Calculated properties

r2SCAN+D3(BJ) predicts that the neutral argon interstitial in Y2H2BrI3 [P3m1] (32 atoms per supercell, pure elements as reference) has a defect formation enthalpy ΔHf of 1.82 eV. WC predicts that a neutral Ga vacancy in GaAl2P3 [P63mc] (36-atom cell, from the pure elements) (remark: doubtful: it includes the strain energy of another functional's geometry) has a defect formation enthalpy ΔHf of 4.54 eV. HSE gives a neutral vacancy on the silver sublattice in Au3Ag [P6_3/mmc] (24-atom cell, Ag-rich growth conditions) (remark: doubtful: it includes the strain energy of another functional's geometry) a defect formation enthalpy ΔHf of 0.88 eV. r²SCAN gives a neutral Mo vacancy in Ba2TiMoO6 [Fm-3m] (40-atom cell, from the pure elements) (remark: doubtful) a defect formation enthalpy ΔHf of 3.31 eV. r2SCAN+rVV10 predicts that a neutral vacancy on the rubidium sublattice in Rb2TaSCl5 [I4mm] (36 atoms per supercell, pure elements as reference) has a defect formation enthalpy ΔHf of 5.49 eV. HSE gives a neutral vacancy on the indium sublattice (site 2 of 6) in In6AlSb7 [P1] (28 atoms per supercell, pure elements as reference) (remark: doubtful: it includes the strain energy of another functional's geometry) a defect formation enthalpy ΔHf of 3.16 eV. r²SCAN gives a neutral vacancy on the manganese sublattice in Sr3Mn2O7 [I4/mmm] (48 atoms per supercell, pure elements as reference) (remark: not the ground state) a defect formation enthalpy ΔHf of 9.82 eV. r²SCAN gives a neutral vacancy on the aluminum sublattice (next to 3 Ni and 3 Pd) in Zr2Pd3NiAl2 [P3m1] (32 atoms per supercell, pure elements as reference) a defect formation enthalpy ΔHf of 2.98 eV. AM05 predicts that a neutral vacancy on the boron sublattice in alpha-molybdenum diboride [P6/mmm] (24-atom cell, Mo-rich growth conditions) (remark: doubtful: it includes the strain energy of another functional's geometry) has a defect formation enthalpy ΔHf of -0.48 eV. HSE predicts that a neutral vacancy on the nitrogen sublattice (next to 2 Hf and 3 Zr) in Hf4Zr3N8 [C2/m] (30 atoms per supercell, pure elements as reference) (remark: doubtful: it includes the strain energy of another functional's geometry) has a defect formation enthalpy ΔHf of 3.50 eV. MACE-MPA-0 (machine-learned potential) gives a neutral vacancy on the germanium sublattice in Ca3AuSn3Ge2 [P31m] (27 atoms per supercell, pure elements as reference) a defect formation enthalpy ΔHf of 0.45 eV. GGA-PBEsol predicts that a neutral vacancy on the vanadium sublattice (next to 8 V) in V8Rh [I4/mmm] (27-atom cell, Rh-rich growth conditions) has a defect formation enthalpy ΔHf of 2.77 eV. HSE predicts that a neutral Pd vacancy (site 1 of 2) in Pd3Au [I4/mmm] (32-atom cell, Au-rich) (remark: doubtful: it includes the strain energy of another functional's geometry) has a defect formation enthalpy ΔHf of 0.97 eV. GGA-PBEsol predicts that a neutral iron-on-cobalt antisite in BaFeCoP2 [I-4m2] (25 atoms per supercell, pure elements as reference) has a defect formation enthalpy ΔHf of 0.01 eV. PBEsol+D3 gives a neutral Se vacancy in CdZn2SSe2 [I-4m2] (30-atom cell, from the pure elements) (remark: doubtful: it includes the strain energy of another functional's geometry) a defect formation enthalpy ΔHf of 2.99 eV. HSE predicts that a neutral vacancy on the aluminum sublattice (site 5 of 6) in Al6BP7 [R3m] (56 atoms per supercell, pure elements as reference) (remark: doubtful: it includes the strain energy of another functional's geometry) has a defect formation enthalpy ΔHf of 5.52 eV. GGA-PBEsol predicts that a neutral vacancy on the scandium sublattice (next to 2 Ge, 6 Ru and 6 Sc) in Sc6Ru5Ge [Immm] (24 atoms per supercell, pure elements as reference) has a defect formation enthalpy ΔHf of 2.61 eV. SevenNet-0 (machine-learned potential) gives a neutral vacancy on the thallium sublattice in Pr3Tl [Pm-3m] (32-atom cell, Tl-rich growth conditions) a defect formation enthalpy ΔHf of 1.57 eV. GGA-PBEsol predicts that a neutral vacancy on the tellurium sublattice in Tl2ZnSiTe4 [I-42m] (32 atoms per supercell, pure elements as reference) has a defect formation enthalpy ΔHf of 1.62 eV. HSE predicts that a neutral gallium-on-indium antisite in InGaB2As4 [P1] (32 atoms per supercell, pure elements as reference) (remark: doubtful: it includes the strain energy of another functional's geometry) has a defect formation enthalpy ΔHf of -0.63 eV. HSE06+D3(BJ) predicts that a neutral tin-on-sulfur antisite (site 4 of 7) in Sn4S7Te [Pm] (24 atoms per supercell, pure elements as reference) (remark: doubtful: it includes the strain energy of another functional's geometry) has a defect formation enthalpy ΔHf of 1.91 eV. rVV10 predicts that a neutral tin-on-platinum antisite in TaSn2Pt2Se10 [P-3m1] (45 atoms per supercell, pure elements as reference) has a defect formation enthalpy ΔHf of 0.03 eV. PET-MAD-S 1.6 (machine-learned potential) predicts that a neutral niobium-on-tantalum antisite in Ta2NbWS8 [P-6m2] (36 atoms per supercell, pure elements as reference) (remark: doubtful: it includes the strain energy of another functional's geometry) has a defect formation enthalpy ΔHf of -0.02 eV. TM gives a neutral Mg-on-Pd antisite (site 2 of 5) in MgTiPd14 [P4/mmm] (32-atom cell, from the pure elements) (remark: doubtful: it includes the strain energy of another functional's geometry) a defect formation enthalpy ΔHf of -1.69 eV.